Simulation summary

Crystal  Symmetry  System  Theory  Remark  Result
Ga4Al4P7As  P3m1  neutral P vacancy (site 3 of 7), 48-atom cell  PBEsol  doubtful  net spin moment of the cell 0.249 μB; largest spin moment on one atom 0.028 μB
(110)-oriented tetragonal TaP surface  I41md, No. 109  slab thickness = 4.7 Å  PBEsol  -  work function 4.67 eV
SnGe3  P3m1  -  PBE  -  formation energy 0.05 eV/atom
orthorhombic PbSn3O8  Cmmm, No. 65  Vac_Sn⁰ (site 1 of 2), 24-atom cell, μi = μi(pure element)  PBEsol  -  formation energy 12.29 eV